ClInPb₂Se₂ (No. 156); r2SCAN+rVV10; volume: 30 Å³ per atom